formula & space group & lab value & theory & remark & result \\
\hline
Fe$_{3}$TiO$_{6}$ & Cm, no. 8 & - & r2SCAN+U & - & maximum local magnetic moment 3.90 μB; saturation magnetisation μ_0M_s 0.44 T; energy of the lowest non-ferromagnetic order relative to the ferromagnetic state -128 meV per magnetic atom \\
LiMnS$_{2}$ & C2/m, no. 12 & - & r²SCAN & - & maximum local magnetic moment 3.60 μB; saturation magnetisation μ_0M_s 0.00 T; spin polarization ratio at the Fermi energy (absolute value) 0.0 % \\
Mn$_{3}$Cu$_{3}$SiAs$_{2}$ & P-62m, no. 189 & - & r²SCAN & - & maximum local magnetic moment 3.95 μB; saturation magnetisation μ_0M_s 0.00 T; spin polarization ratio at the Fermi energy (absolute value) 0.0 %; energy of the lowest non-ferromagnetic order relative to the ferromagnetic state -178 meV per magnetic atom \\
Ba$_{2}$CrOsO$_{6}$ & P-6m2, no. 187 & - & HSE & - & maximum local magnetic moment 2.34 μB; saturation magnetisation μ_0M_s 0.00 T \\
CdFeF4 & P21/c & - & r2SCAN+U & - & maximum local magnetic moment 3.47 μB; saturation magnetisation μ_0M_s 0.00 T; energy of the lowest non-ferromagnetic order relative to the ferromagnetic state -11 meV per magnetic atom \\
LiMnF$_{4}$ & P2$_{1}$2$_{1}$2, no. 18 & - & r2SCAN+U & the magnetic order is undecided & maximum local magnetic moment 3.29 μB; saturation magnetisation μ_0M_s 0.73 T; energy of the lowest non-ferromagnetic order relative to the ferromagnetic state -0.1 meV per magnetic atom \\
Mn$_{2}$SnN$_{4}$ & Fd-3m, no. 227 & - & r²SCAN & - & maximum local magnetic moment 2.60 μB; saturation magnetisation μ_0M_s 0.00 T; energy of the lowest non-ferromagnetic order relative to the ferromagnetic state -11.9 meV per magnetic atom \\
CuFe$_{2}$O$_{4}$ & P4$_{1}$22, no. 91 & CuFe2O4 (inverse spinel): saturation magnetisation = 0.17 T & r²SCAN & - & maximum local magnetic moment 3.74 μB; saturation magnetisation μ_0M_s 0.16 T; energy of the lowest non-ferromagnetic order relative to the ferromagnetic state -225 meV per magnetic atom \\